DFT results

bare copper(111), reaction [C8H17O3P]H* + HfCl4 → [C8H17O3P]HfCl3* + HCl at a full inhibitor layer of octylphosphonic acid (bound by OctPO3H2 → PC8H18O3* + ½ H2; 5.4 per nm²), less one molecule per cell,, cell footprint 1.48 nm², gas pressure set to 10 Pa by transition-state theory on rev-vdW-DF2//r²SCAN+rVV10 (remark: not checked against measurements; from a constrained structure, not a true saddle; the reference layer relaxed to a lower form; the separated products may be too high; the top may be a constrained point on the way into the layer; with estimated vibrations) → log10 of the net rate per site in s⁻¹ at 150 °C, ignoring competing reactions -13.1, log10 of the net rate per site in s⁻¹ at 250 °C, ignoring competing reactions -10.4, log10 of the net rate per site in s⁻¹ at 350 °C, ignoring competing reactions -8.7
pristine (100) surface of TiN, reaction Co(CO)3(NO) → Co(CO)3* + NO* at a full inhibitor layer of butanethiol (bound by BuSH → C4H9S* + ½ H2; 5.6 per nm²), cell footprint 1.78 nm², gas pressure set to 10 Pa by transition-state theory on optB88-vdW//r²SCAN+rVV10 (remark: not checked against measurements; from a constrained structure, not a true saddle; its electronic state is in doubt; other bonds change too; the inhibitors move aside, over an unknown barrier; the product can fall back, so it assumes a further step that takes 1 s; the reference layer relaxed to a lower form; the top is only an upper limit; the top may be a constrained point on the way into the layer; with estimated vibrations) → log10 of the net rate per site in s⁻¹ at 150 °C, ignoring competing reactions -40.1, log10 of the net rate per site in s⁻¹ at 250 °C, ignoring competing reactions -35.4, log10 of the net rate per site in s⁻¹ at 350 °C, ignoring competing reactions -32.2